DFT results

HfPt2Au (I4/mmm, #139), +0.5% biaxial strain in the (001) plane; PET-MAD-S 1.6 (machine-learned potential); E_strain: 0.669 meV atom⁻¹; average in-plane stress (σxx + σyy)/2 (tensile > 0): 1.281 GPa
YTaAs (I4/mmm, #139), +2.25% biaxial strain in the (001) plane; HSEsol; E_strain: 16.95 meV atom⁻¹; average in-plane stress (σxx + σyy)/2 (tensile > 0): 5.829 GPa